crystal  space group  system  method  remark  ⁷³Ge principal hyperfine coupling constant of smallest magnitude [MHz]  intermediate-magnitude principal value of the ⁷³Ge hyperfine tensor [MHz]  ⁷³Ge A-tensor eigenvalue of largest magnitude [MHz]
diamond-cubic Ge  Fd3̄m  Bi_Ge-C_Ge pair, at the measured lattice, charge 0, spin 1/2, about C3v symmetry, nucleus: Ge with 3 Ge at 2.43 Å and 1 Bi at 2.72 Å, 4.47 Å from the atom with the most spin, mean of 3 alike  HSE06  the isotropic part lacks core polarization  -14.6  -15.0  -26.2